DFT results

r2SCAN+rVV10 gives C11H11N5O5 (space group P-1) a carbon 2p occupation number per atom of 2.5, a centroid of the occupied C 2p PDOS (E<sub>VBM</sub> = 0) of -5.71 eV, a hydrogen 1s occupation number per atom of 0.6, a centroid of the occupied H 1s PDOS (E<sub>VBM</sub> = 0) of -7.20 eV, an oxygen 2p occupation number per atom of 4.5 and a centroid of the occupied O 2p PDOS (E<sub>VBM</sub> = 0) of -4.37 eV. DFT-r2SCAN predicts that Mg<sub>5</sub>Rh<sub>2</sub>Au (space group Pbam) has a rhodium 4d occupation number per atom of 9.0, an occupied Rh 4d band centre relative to E<sub>F</sub> of -1.98 eV, a gold 5d occupation number per atom of 9.8 and an occupied Au 5d band centre relative to E<sub>F</sub> of -5.51 eV. DFT-r2SCAN predicts that BaNi<sub>2</sub>P<sub>2</sub> (space group Fddd) has a barium 5p occupation number per atom of 6.0, an occupied Ba 5p band centre relative to E<sub>F</sub> of -13.29 eV, a nickel 3d occupation number per atom of 8.9, an occupied Ni 3d band centre relative to E<sub>F</sub> of -2.43 eV, a phosphorus 3p occupation number per atom of 4.1 and an occupied P 3p band centre relative to E<sub>F</sub> of -3.87 eV. DFT-r2SCAN predicts that SrPd2Zn3 (space group Cmcm) has a palladium 4d occupation number per atom of 9.6, an occupied Pd 4d band centre relative to E<sub>F</sub> of -3.24 eV, a zinc 3d occupation number per atom of 10 and an occupied Zn 3d band centre relative to E<sub>F</sub> of -7.41 eV. DFT-r2SCAN gives Rb<sub>5</sub>KF<sub>7</sub> (space group Cmcm) a rubidium 4p occupation number per atom of 6.0, a centroid of the occupied Rb 4p PDOS (E<sub>VBM</sub> = 0) of -7.73 eV, a potassium 3p occupation number per atom of 6.0, a centroid of the occupied K 3p PDOS (E<sub>VBM</sub> = 0) of -10.07 eV, a fluorine 2p occupation number per atom of 5.7 and a centroid of the occupied F 2p PDOS (E<sub>VBM</sub> = 0) of -0.92 eV. DFT-r2SCAN predicts that EuGd<sub>2</sub>O<sub>4</sub> (space group Fd-3m) has a gadolinium 4f occupation number per atom of 7.1, a centroid of the occupied Gd 4f PDOS (E<sub>VBM</sub> = 0) of -5.38 eV, an oxygen 2p occupation number per atom of 4.9 and a centroid of the occupied O 2p PDOS (E<sub>VBM</sub> = 0) of -4.97 eV. DFT-r2SCAN predicts that Rb<sub>2</sub>AgSc<sub>3</sub>F<sub>12</sub> (space group R-3m) has a fluorine 2p occupation number per atom of 5.6 and a centroid of the occupied F 2p PDOS (E<sub>VBM</sub> = 0) of -3.80 eV. r2SCAN+rVV10 gives CsGdCdTe3 (space group Cmcm) a cesium 5p occupation number per atom of 6.0, a centroid of the occupied Cs 5p PDOS (E<sub>VBM</sub> = 0) of -8.44 eV, a gadolinium 5d occupation number per atom of 1.9, a gadolinium 4f occupation number per atom of 7.1, a centroid of the occupied Gd 4f PDOS (E<sub>VBM</sub> = 0) of -5.18 eV and a cadmium 4d occupation number per atom of 10. DFT-r2SCAN gives Ta<sub>5</sub>Ga<sub>2</sub>Ge (space group I4/mcm) a germanium 4s occupation number per atom of 1.3, an occupied Ge 4s band centre relative to E<sub>F</sub> of -9.64 eV, a germanium 4p occupation number per atom of 3.0 and an occupied Ge 4p band centre relative to E<sub>F</sub> of -3.70 eV. DFT-r2SCAN predicts that MgTiAu<sub>2</sub> (space group Fm-3m) has a titanium 3d occupation number per atom of 3.0, an occupied Ti 3d band centre relative to E<sub>F</sub> of -1.87 eV, a gold 5d occupation number per atom of 9.7 and an occupied Au 5d band centre relative to E<sub>F</sub> of -5.20 eV. r2SCAN+rVV10 gives Ac<sub>2</sub>SiCl<sub>2</sub> (space group P-3m1) an actinium 6d occupation number per atom of 1.7, a centroid of the occupied Ac 6d PDOS (E<sub>VBM</sub> = 0) of -2.44 eV, an actinium 5f occupation number per atom of 0.3, a centroid of the occupied Ac 5f PDOS (E<sub>VBM</sub> = 0) of -2.68 eV, a silicon 3p occupation number per atom of 3.2 and a centroid of the occupied Si 3p PDOS (E<sub>VBM</sub> = 0) of -0.47 eV. DFT-r2SCAN predicts that WFeRhIr (space group I-4m2) has an iridium 5d occupation number per atom of 7.9 and an occupied Ir 5d band centre relative to E<sub>F</sub> of -3.58 eV. r2SCAN+U predicts that scheelite-type UGeO<sub>4</sub> has a germanium 4p occupation number per atom of 0.9, a centroid of the occupied Ge 4p PDOS (E<sub>VBM</sub> = 0) of -5.81 eV, an oxygen 2p occupation number per atom of 4.9 and a centroid of the occupied O 2p PDOS (E<sub>VBM</sub> = 0) of -4.00 eV. r2SCAN+rVV10 gives C3H9BF3P (space group P21/m) a carbon 2p occupation number per atom of 3.5, a centroid of the occupied C 2p PDOS (E<sub>VBM</sub> = 0) of -3.50 eV, a hydrogen 1s occupation number per atom of 0.7, a centroid of the occupied H 1s PDOS (E<sub>VBM</sub> = 0) of -5.12 eV, a boron 2p occupation number per atom of 1.1 and a centroid of the occupied B 2p PDOS (E<sub>VBM</sub> = 0) of -5.10 eV. DFT-r2SCAN predicts that Ba3Ag2Zn4 (space group C2/m) has a barium 5p occupation number per atom of 6.0, an occupied Ba 5p band centre relative to E<sub>F</sub> of -14.06 eV, a silver 4d occupation number per atom of 9.9, an occupied Ag 4d band centre relative to E<sub>F</sub> of -5.03 eV, a zinc 3d occupation number per atom of 10 and an occupied Zn 3d band centre relative to E<sub>F</sub> of -7.45 eV. DFT-r2SCAN gives K<sub>2</sub>RaPb<sub>4</sub> (space group C2/c) a potassium 3p occupation number per atom of 6.0, an occupied K 3p band centre relative to E<sub>F</sub> of -15.62 eV, a lead 6s occupation number per atom of 1.7, an occupied Pb 6s band centre relative to E<sub>F</sub> of -8.26 eV, a lead 6p occupation number per atom of 2.9 and an occupied Pb 6p band centre relative to E<sub>F</sub> of -1.65 eV.